DFT results

| formula | system | theory | remark | NQCC C_Q for ¹⁷O [MHz] |
|---|---|---|---|---|
| low-density amorphous InGaZnO₄ (5.53 g/cm³) | O atom (bonded to 2 In and 2 Zn at 1.97 to 2.21 Å), defect-free, quenched sample 3 | r2SCAN with semicore states | such values missed their lab check; a learned potential made the glass | -1.25 |